LDA predicts that HfVTiO6 in P3m1 (at 15 GPa) has a dilatation ΔV/V of -4.608 %.

rev-vdW-DF2 predicts that TlAuAsCl in P3m1 (at 1 GPa) has a dilatation ΔV/V of -4.216 %.

PBE gives Si2Bi2O in I4/mmm (at 3 GPa) a dilatation ΔV/V of -6.912 %.

PBE predicts that La2ScAlO6 in P4/mmm (at 6 GPa) has a dilatation ΔV/V of -3.219 %.

rev-vdW-DF2 gives Ge2SbGaTe5 in P3m1 (at 1 GPa) a dilatation ΔV/V of -2.405 %.

PBE gives Al2GaInO6 in R3 (at 4 GPa) a dilatation ΔV/V of -1.955 %.

PBEsol gives Sr2TiSnO6 in P4/mmm (at 9 GPa) a dilatation ΔV/V of -4.637 %.

rev-vdW-DF2 gives GeSiCSn in P3m1 (at 3 GPa) a dilatation ΔV/V of -3.992 %.

PBE predicts that ordered Sn0.2Ge0.4Si0.4 in R3m (at 2 GPa) has a dilatation ΔV/V of -3.022 %.

PBEsol gives Te2MoO9 in P-3m1 (at 3 GPa) a dilatation ΔV/V of -1.439 %.

rev-vdW-DF2 gives Pb3P2As4Cl4 in P3m1 (at 4 GPa) a dilatation ΔV/V of -12.21 %.

PBE gives GeSb2S4 in I-4m2 (at 1.5 GPa) a dilatation ΔV/V of -2.435 %.

PBEsol gives Ag5FBr4 in I4/mmm (at 1.5 GPa) a dilatation ΔV/V of -2.811 %.

r2SCAN gives Li4GeCO6 in C2 (at 12 GPa) a dilatation ΔV/V of -12.79 %.

PBEsol predicts that ZnMgPI in P3m1 (at 8 GPa) has a dilatation ΔV/V of -18.32 %.

r2SCAN predicts that InPd2La in P63/mmc (at 8 GPa) has a dilatation ΔV/V of -7.198 %.

PBE gives hexagonal InNi2 in P63/mmc (at 2 GPa) a dilatation ΔV/V of -1.482 %.

PBEsol gives NiRuSi2 in P4/mmm (at 1.5 GPa) a dilatation ΔV/V of -0.579 %.

PBEsol predicts that Zr3BaO6 in R32 (at 5 GPa) has a dilatation ΔV/V of -3.175 %.

PBEsol predicts that alpha-Ti (at 12 GPa) has a dilatation ΔV/V of -8.329 %.

PBE predicts that scheelite SrWO4 in I41/a (at 4 GPa) has a dilatation ΔV/V of -5.425 %.

rev-vdW-DF2 predicts that VMoS4 in P-6m2 (at 2 GPa) has a dilatation ΔV/V of -3.799 %.

r2SCAN predicts that PbSnBa2O6 in P4/mmm (at 12 GPa) has a dilatation ΔV/V of -7.107 %.

PBE+D3(BJ) gives AlBP2 in P-3m1 (at 0.5 GPa) a dilatation ΔV/V of -0.509 %.